NaCr4O8 (P1); DFT (r2SCAN); largest spin moment on one atom: 2.580 μB
As1 F12 Ni3 (Im3̄m); DFT (r2SCAN); largest spin moment on one atom: 1.580 μB